Calculations on PtGa2SiS6 (space group P-4) with r2SCAN+rVV10 yield a D_calc of 4.33 g/cm³, a formation energy with respect to competing phases of 57 meV atom⁻¹ and a cohesive energy Ec of 4.23 eV per atom. With r²SCAN, we obtain for EuNi3N3 (space group P4/nmm) a D_calc of 5.27 g/cm³, a formation energy with respect to competing phases of 204 meV atom⁻¹, a cohesive energy Ec of 4.51 eV per atom and a DOS(EF) of 0.59 per eV per atom. Calculations on tellurium (space group Pm-3m) with r2SCAN+rVV10 yield a D_calc of 6.64 g/cm³, a cohesive energy Ec of 2.44 eV per atom and a DOS(EF) of 0.545 per eV per atom. In the lab, Te (P3121) shows a cohesive energy of 2 eV per atom (0 K). In the lab, Te (hcp) shows a density of 6240 kg/m³. Calculations on LuIn3O6 (space group P21/c) (no spin) with r²SCAN yield a D_calc of 7.98 g/cm³ and a cohesive energy Ec of 5.14 eV per atom.